MgCdZnS3 (P3m1), bromine at the sulfur position (next to 3 Cd and 3 Zn), substitution level 1/12 by GGA-PBEsol -> ΔE_sub 0.32 eV
MoRu2Al (Fm-3m), indium at the aluminum position, substitution level 1/8 by MACE-MPA-0 (machine-learned potential) -> ΔE_sub 1.78 eV
TaMo (Cmmm), Sc substituting for Ta, 1 in 16 by r²SCAN (remark: doubtful: it includes the strain energy of another functional's geometry) -> ΔE_sub 1.22 eV
alpha-KHF2 (I4/mcm), calcium at the potassium position, substitution level 1/8 by MACE-MPA-0 (machine-learned potential) -> ΔE_sub -1.72 eV
Mo2S2SeTe (P3m1), bismuth at the selenium position (site 1 of 2), substitution level 1/6 by r²SCAN+rVV10 -> ΔE_sub 2.20 eV
GeSb2Se4 (R3m), indium at the germanium position, substitution level 1/4 by rev-vdW-DF2 (remark: doubtful) -> ΔE_sub -0.33 eV
CdZnSSe (R3m), gallium at the zinc position (next to 4 S), substitution level 1/8 by r²SCAN -> ΔE_sub 1.32 eV
MgCdCl4 (C2/m), antimony at the cadmium position, substitution level 1/6 by MACE-MPA-0+D3(BJ) (machine-learned potential) -> ΔE_sub 1.85 eV
ZrNCl, iodine at the chlorine position in a sheet, substitution level 1/8 by MACE-MPA-0 (machine-learned potential) -> ΔE_sub 1.14 eV
Li2TaNbO6 (R3), magnesium at the lithium position (site 2 of 2), substitution level 1/8 by MACE-MPA-0 (machine-learned potential) -> ΔE_sub -0.96 eV
Fe3Al (Fm-3m), Zn substituting for Al, 1 in 8 by PET-OMat-S (machine-learned potential) -> ΔE_sub 1.02 eV
Al3S4 (I41/amd), Pb substituting for Al (6-fold site), 1 in 12 by PET-OMAD-S (machine-learned potential) -> ΔE_sub 1.51 eV
4H-SiC, phosphorus at the carbon position (site 1 of 2), -1.6% (0001) epitaxial strain, dopant fraction 1/16 by r²SCAN (remark: doubtful: it includes the strain energy of another functional's geometry) -> ΔE_sub 3.76 eV
RuCo3GeSi3 (R3), iron at the ruthenium position, substitution level 1/4 by SevenNet-l3i5 (machine-learned potential) -> ΔE_sub 0.13 eV
Al3GaO6 (Cm), zinc at the aluminum position (site 1 of 3), substitution level 1/9 by GGA-PBEsol -> ΔE_sub 6.06 eV
HfTaNbC3 (P-3m1), Sc substituting for Hf, 1 in 6 by GGA-PBE -> ΔE_sub 0.68 eV
MoB2 (P6_3/mmc), carbon at the boron position (site 2 of 3), substitution level 1/32 by GGA-PBE -> ΔE_sub 2.42 eV
Pt2STe2Se (P3m1), I substituting for S, 1 in 4 by PBE+D3(BJ) -> ΔE_sub 0.75 eV
SnSiO4 (Cmmm), aluminum at the silicon position, substitution level 1/4 by GGA-PBEsol -> ΔE_sub 0.70 eV
rutile-type IrO2, silicon at the iridium position, substitution level 1/8 by r²SCAN -> ΔE_sub -4.87 eV
demicheleite-(Br) (BiSBr) (Pnma), Pb substituting for Bi, 1 in 8 by r²SCAN+D3(BJ) -> ΔE_sub 0.86 eV
Ge2Si3 (C2/m), P substituting for Si (next to 4 Ge), 1 in 18 by MS2 (remark: doubtful: it includes the strain energy of another functional's geometry) -> ΔE_sub 0.49 eV
SnSi2O6 (C2), aluminum at the tin position, substitution level 1/4 by r²SCAN (remark: doubtful: it includes the strain energy of another functional's geometry) -> ΔE_sub -1.95 eV
GeSi3O8 (Cmmm), niobium at the germanium position, substitution level 1/4 by GGA-PBEsol (remark: doubtful: it includes the strain energy of another functional's geometry) -> ΔE_sub -1.54 eV
Li2PtH4 (I4/mmm), Cu substituting for Pt, 1 in 4 by GGA-PBEsol -> ΔE_sub 2.42 eV
CuPt-ordered GaAlAs2 (R3m), cadmium at the gallium position, substitution level 1/7 by GGA-PBEsol -> ΔE_sub 1.23 eV
zinc-blende GaAs (F-43m), Fe substituting for Ga, 1 in 27 by GGA-PBEsol (remark: doubtful: it includes the strain energy of another functional's geometry) -> ΔE_sub 2.00 eV
PdCd3 (Pm-3m), Co substituting for Pd, 1 in 8 by GGA-PBEsol -> ΔE_sub 1.88 eV
Sn3S2Se4, gallium at the tin position (next to 3 S and 3 Se) in a sheet, substitution level 1/9 by SevenNet-0 (machine-learned potential) -> ΔE_sub 0.02 eV
YInAlN3 (P3m1), C substituting for N (next to 3 Al and 3 Y), 1 in 12 by MACE-MPA-0 (machine-learned potential) -> ΔE_sub 2.88 eV
NiSi2 (Fm-3m), germanium at the silicon position, substitution level 1/16 by GGA-PBEsol (remark: doubtful: it includes the strain energy of another functional's geometry) -> ΔE_sub 0.49 eV
Pb3S2Se (P-1), Br substituting for S (site 3 of 3), 1 in 12 by r²SCAN (remark: doubtful) -> ΔE_sub -0.05 eV